DFT results

Al3PtPd in #156
functional: r²SCAN
mean Bader basin volume (Pd): 27.1 Å³
mean Bader basin volume (Pt): 32.1 Å³
mean Bader basin volume (Al): 6.8 Å³

ordered Na2Se0.5S0.5 in #123
functional: r²SCAN
mean Bader basin volume (Na): 10.5 Å³
mean Bader basin volume (Se): 54.7 Å³
mean Bader basin volume (S): 49.8 Å³

Fe5V3B2 in #127
functional: r²SCAN
mean Bader basin volume (V): 9.4 Å³
mean Bader basin volume (Fe): 11.4 Å³
mean Bader basin volume (B): 7.9 Å³

Mn2CaSrO6 in #26
functional: r2SCAN+U
mean Bader basin volume (Sr): 14.3 Å³
mean Bader basin volume (Ca): 11.1 Å³
mean Bader basin volume (Mn): 6.5 Å³
mean Bader basin volume (O): 11.4 Å³

strontium nitride iodide in #166
functional: r2SCAN+rVV10
mean Bader basin volume (Sr): 19.5 Å³
mean Bader basin volume (N): 23.8 Å³
mean Bader basin volume (I): 43.5 Å³

Zr4AsP2 in #63
functional: r²SCAN
mean Bader basin volume (Zr): 16.0 Å³
mean Bader basin volume (As): 27.9 Å³
mean Bader basin volume (P): 23.4 Å³

HoPm2Cs3S6 in #12
functional: r2SCAN+rVV10
mean Bader basin volume (Cs): 35.6 Å³
mean Bader basin volume (Pm): 18.6 Å³
mean Bader basin volume (Ho): 15.6 Å³
mean Bader basin volume (S): 32.7 Å³

ordered Hf1.5Zr0.5Co in #26
functional: r²SCAN
mean Bader basin volume (Hf): 16.2 Å³
mean Bader basin volume (Zr): 16.0 Å³
mean Bader basin volume (Co): 22.0 Å³

PtC10N2H8Cl2F2 in P-1
functional: r2SCAN+rVV10
mean Bader basin volume (N): 11.1 Å³
mean Bader basin volume (H): 5.8 Å³
mean Bader basin volume (Pt): 23.0 Å³
mean Bader basin volume (C): 9.6 Å³
mean Bader basin volume (Cl): 30.6 Å³
mean Bader basin volume (F): 16.0 Å³

Ga4Au3AgY2 in #115
functional: r²SCAN
mean Bader basin volume (Y): 16.8 Å³
mean Bader basin volume (Ag): 20.1 Å³
mean Bader basin volume (Au): 25.9 Å³
mean Bader basin volume (Ga): 16.0 Å³

ZnCrTiP3O12 in #161
functional: r2SCAN+U
mean Bader basin volume (Zn): 10.1 Å³
mean Bader basin volume (Cr): 7.5 Å³
mean Bader basin volume (Ti): 6.8 Å³
mean Bader basin volume (P): 2.8 Å³
mean Bader basin volume (O): 15.0 Å³

TiHfSbAs in #186
functional: r²SCAN
mean Bader basin volume (Hf): 14.8 Å³
mean Bader basin volume (Ti): 11.1 Å³
mean Bader basin volume (Sb): 30.6 Å³
mean Bader basin volume (As): 25.1 Å³

SnIn2S4 in #63
functional: r²SCAN
mean Bader basin volume (In): 15.4 Å³
mean Bader basin volume (Sn): 21.6 Å³
mean Bader basin volume (S): 25.8 Å³

Cs2MoI2Cl4 in I4/mmm
functional: r2SCAN+U+rVV10
mean Bader basin volume (Cs): 37.8 Å³
mean Bader basin volume (Mo): 13.4 Å³
mean Bader basin volume (I): 45.8 Å³
mean Bader basin volume (Cl): 31.6 Å³

RbAgTcCl6 in P-31c
functional: r2SCAN+rVV10
mean Bader basin volume (Rb): 28.8 Å³
mean Bader basin volume (Ag): 19.9 Å³
mean Bader basin volume (Tc): 12.4 Å³
mean Bader basin volume (Cl): 31.6 Å³

ZrLa3O in #221
functional: r2SCAN+rVV10
mean Bader basin volume (La): 27.2 Å³
mean Bader basin volume (Zr): 36.1 Å³
mean Bader basin volume (O): 12.1 Å³

ordered PtIn0.5Al0.5 in #194
functional: r²SCAN
mean Bader basin volume (Pt): 23.3 Å³
mean Bader basin volume (In): 16.1 Å³
mean Bader basin volume (Al): 5.8 Å³

C5H5Br2N3 in Pbcn
functional: r2SCAN+rVV10
mean Bader basin volume (C): 8.6 Å³
mean Bader basin volume (H): 3.7 Å³
mean Bader basin volume (N): 14.9 Å³
mean Bader basin volume (Br): 33.3 Å³

K2TlVCl6 in P-1
functional: r2SCAN+U+rVV10
mean Bader basin volume (K): 22.6 Å³
mean Bader basin volume (Tl): 31.5 Å³
mean Bader basin volume (V): 9.3 Å³
mean Bader basin volume (Cl): 32.5 Å³

NbNa2I6 in #148
functional: r2SCAN+rVV10
mean Bader basin volume (Na): 9.9 Å³
mean Bader basin volume (Nb): 15.3 Å³
mean Bader basin volume (I): 48.7 Å³

ZnYTlS3 in #63
functional: r²SCAN
mean Bader basin volume (Tl): 30.9 Å³
mean Bader basin volume (Y): 14.2 Å³
mean Bader basin volume (Zn): 12.6 Å³
mean Bader basin volume (S): 30.4 Å³

Cu3MgCa2As4 in #115
functional: r²SCAN
mean Bader basin volume (Ca): 14.2 Å³
mean Bader basin volume (Mg): 6.1 Å³
mean Bader basin volume (Cu): 15.2 Å³
mean Bader basin volume (As): 26.6 Å³

Mn4MgS8 in #166
functional: r²SCAN
mean Bader basin volume (Mg): 5.2 Å³
mean Bader basin volume (Mn): 9.7 Å³
mean Bader basin volume (S): 25.8 Å³

Pd2LaGeP in #107
functional: r²SCAN
mean Bader basin volume (La): 20.9 Å³
mean Bader basin volume (Pd): 18.1 Å³
mean Bader basin volume (Ge): 17.0 Å³
mean Bader basin volume (P): 18.5 Å³